First-principles data

Compound & Space group & Case & Theory & Remark & Surface energy σ [J/m2] \\
\hline
Hg2STe & I-42d, #122 & (110) surface, 8.8 Å thin film & N12-SX & doubtful: it includes the strain energy of another functional's geometry & 0.08 \\
VAu3 & P4/nmm, #129 & (101) surface, 9.1 Å thin film & r²SCAN-L & doubtful: it includes the strain energy of another functional's geometry & 1.05 \\